DFT results

V_S⁰ (3-fold site) in a sheet of S3 Ti1 (32-atom cell) was studied in HSE (remark: doubtful), where its ionization potential equals 6.09 eV. The (110) surface of NaC (space group I41/acd) (4.8 Å film) was studied in LAK, where its ionization potential equals 4.93 eV. The (100) face of rutile HfO₂ (9.7 Å film) was studied in GGA-PBE, where its ionization potential equals 7.70 eV. Within DFT-LDA, a 2D sheet of In2 S3 (space group R3̄m, #166) (1 layer) is found to have an ionization potential of 6.98 eV. Within HSE06@PBE, the (100) surface of Ga3As2Sb (space group C2) (18.5 Å film) is found to have an ionization potential of 5.03 eV. Within HSE03, a 2D sheet of Ge5 P6 Si1 is found to have an ionization potential of 5.99 eV. The (0001) surface of ilmenite-type LiNbO3 (space group R-3) (18.9 Å film) was studied in PW91, where its ionization potential equals 6.86 eV. V_Li⁰ in a sheet of H1 Li1 O1 (24-atom cell) was studied in HSE06@PBE, where its ionization potential equals 6.79 eV. Within DFT-LDA, the (010) face of O6 Pb2 Ti1 Zr1 (space group Amm2, #38) (4.0 Å film) is found to have an ionization potential of 5.31 eV. The (112̄0) face of Hf2 N2 S1 (space group P6₃/mmc, #194) (5.4 Å film) was studied in GGA-PBE, where its ionization potential equals 6.28 eV. Within GGA-PBE, the (11-20) surface of CuPt-ordered GaAlAs2 (space group R3m) (10.2 Å film) is found to have an ionization potential of 5.14 eV. The (100) surface of Ge3Si (space group P-4m2) (5.9 Å film, hydrogen-capped) was studied in HSE03, where its ionization potential equals 4.95 eV. The (112̄0) face of Ag1 S2 Sc1 (space group R3m, #160) (3.8 Å film) was studied in HSE, where its ionization potential equals 6.49 eV. Within vdW-DF-cx, a 2D sheet of Bi1 Sb5 Te9 (space group Cm, #8) (2 layers) is found to have an ionization potential of 4.93 eV. The (112̄0) face of α-GeTe (10.4 Å film) was studied in GGA-PBEsol, where its ionization potential equals 4.72 eV. Within HSE06@PBE, the (110) surface of zinc-blende AlP (space group F-43m) (17.5 Å film) is found to have an ionization potential of 6.18 eV.